According to RPBE//rev-vdW-DF2, CH2CHCHC* → CHCHCHC* + H* on the Al-terminated Ni2Al3(10-11) surface has a reaction barrier measured from the adsorbed reactant of 0.99 eV.